Task: estimate the HISS result for the (010) face of ScZr₇ (space group Immm) (thickness t = 9.8 Å).
Answer: computed Eg 0.0 eV

Q: What does hybrid DFT (HSE06) give for the (100) surface of TiTa5 (space group P21/m) (10.7 Å film)?
A: The near-Fermi-level density of states (DOS, window half-width ≈ 0.2 eV) is 1.079 states/eV per atom.

Task: estimate the sX-LDA result for the (010) face of AsLiSr (space group Pnma) (thickness t = 11.2 Å).
Answer: computed Eg 1.2 eV

Q: What does BEEF-vdW give for the (101) face of Br₆Tl₂W (space group I4/m) (thickness t = 5.9 Å) (remark: doubtful: it includes the strain energy of another functional's geometry)?
A: The surface energy σ is 0.1 J/m².